First-principles data

Formula; Symmetry; Case; Functional; Result
Hg4 Mg1 S1 Te4; No. 44; -; SOGGA11; enthalpy of formation -0.41 eV/atom
InScAl3N5 (indium scandium aluminum nitride); No. 160; +2.4% uniaxial deformation along [0001]; HSE12; volume per atom 12.3 Å3/atom
BeHgZn2S4 (beryllium mercury zinc sulfide); No. 160; -; PET-OMAD-S+D3(BJ) (machine-learned potential); bulk modulus B 78 GPa
Br1 Cl2 H1 Li4; No. 10; -; DFT (r2SCAN); enthalpy of formation -1.52 eV/atom